Simulation summary

Formula & Space group & System & Functional & Lattice constant a [angstrom] & Cell parameter along the b axis [angstrom] & c lattice constant [angstrom] & Density [g cm⁻³] & Average nearest-neighbor distance ⟨dNN⟩ [angstrom] & Distance from antimony to the closest atom in its first coordination shell [angstrom] \\
\hline
AgAuBa₂Sb₂ & Pc & +0.5% uniaxial strain along [100] & r²SCAN & 6.793 & 6.750 & 8.978 & 7.171 & 3.052 & 2.757 \\